* tungsten trioxide [P-42_1m, tetragonal], substitutional fluorine impurity at the oxygen site (next to 1 W), 1 in 24: r2SCAN ΔE_sub -0.79 eV
* TaNbAsP [Imm2]: PBEsol min. optical phonon freq. at Γ (imag. as negative) 157.8 cm-1